{"formula": "Ge3N2O3", "sg": "No. 63", "xc": "DFT (PBEsol)", "volumetric mass density [g/cm3]": 5.684, "mean nearest-neighbour (NN) spacing [angstrom]": 1.905, "length of lattice vector a [angstrom]": 3.705, "unit-cell parameter b [angstrom]": 9.630, "lattice parameter c [angstrom]": 9.626, "Ge–neighbour distance averaged over the 6 closest atoms [angstrom]": 1.968}
{"formula": "ordered ZrS0.5SeTe0.5", "sg": "No. 156", "case": "bismuth substituting for tellurium (site 2 of 2), sublattice concentration 1/8", "xc": "MACE-MPA-0 (machine-learned potential)", "remark": "doubtful: it includes the strain energy of another functional's geometry", "ΔE_sub [eV]": 0.74}